1. In₂Ga₄BP₇ (Cm), lead substituting for indium (Pb_In) (site 2 of 2), 1 in 4: r2SCAN cell parameter a 27.86 Å, cell parameter along the b axis 3.836 Å, cell parameter along the c axis 5.492 Å, mean distance between the dopant and its 4 nearest neighbours 2.654 Å, relative variation of the volume per atom 1.340 %
2. ZrO₂ (C2/m), (010) face, 7.4 Å film: PBEsol E_vac − E_CBM 2.7 eV; vs lab value: ZrO2 (phase not stated): electron affinity 2.5 eV
3. TaVO₅ (P4/n), (100) face, 10.2 Å film: MS1 (remark: doubtful: it includes the strain energy of another functional's geometry) specific surface energy 0.8 J m-2
4. BaPbHf₂O₆ (Amm2), indium substituting for hafnium (In_Hf), 1 in 6: HSE06 computed widest gap in the density of states around E_F 4.668 eV, computed ε(lowest unoccupied) − ε(highest occupied) 0.000 eV, net magnetic moment of the simulation cell (spin only) 1 Bohr magnetons, largest on-site spin moment 0.110 Bohr magnetons
5. Zr5Pb3As (P63/mcm), neutral Pb vacancy, 36-atom cell: LDA mean density of states in a window of roughly ±0.4 eV centred on E_F 0.654 states/eV per atom
6. RhPt₂Cu₈ (C2/m), neutral copper vacancy (V_Cu) (site 1 of 4), 33-atom cell: HISS mean density of states in a window of roughly ±0.4 eV centred on E_F 0.237 states/eV per atom
7. In₂Se (P6₃/mmc): PET-OMat-S (machine-learned potential) enthalpy of formation -0.3 eV atom⁻¹
8. Ti₄Nb₂CN₅ (C2/m), (100) face, 9.1 Å film: HSEsol (remark: doubtful: it includes the strain energy of another functional's geometry) specific surface energy 2.8 J m-2
9. ScCo₄Al₈ (I4/mmm): LDA mean density of states in a window of roughly ±0.4 eV centred on E_F 0.706 states/eV per atom
10. Pd₃In₂Sb, thin film exposing the (110) face, about 12 Å thick (on the ordered crystal's own axes), with Ga for the outermost In: HSE06 computed band gap 0.0 eV
11. MgZn₅O₆ (C2/m), neutral magnesium-on-zinc antisite (Mg_Zn) (site 3 of 3), 36-atom cell: HSE06 computed widest gap in the density of states around E_F 3.256 eV, computed ε(lowest unoccupied) − ε(highest occupied) 3.256 eV
12. Mg₂Rh (Cmcm): PBEsol (remark: without LO-TO splitting) top zone-centre optical mode 394 cm⁻¹
13. RbScTe₂ (R3m), selenium substituting for tellurium (Se_Te) (site 2 of 2), 1 in 14: PET-OMAD-S (machine-learned potential) energy of substitution -0.6 eV
14. SrIr₂B₂ (Fddd), neutral iridium vacancy (V_Ir), 30-atom cell: HSE06 mean density of states in a window of roughly ±0.4 eV centred on E_F 0.179 states/eV per atom
15. LaRhPdIn₂ (P4/nmm), (100) face, 9.1 Å film: HSE06 computed band gap 0.0 eV
16. ordered In₀.₇₅Ga₀.₂₅P (P4̄m2), lead substituting for gallium (Pb_Ga), 1 in 4: LDA (remark: doubtful: it includes the strain energy of another functional's geometry) energy of substitution 1.6 eV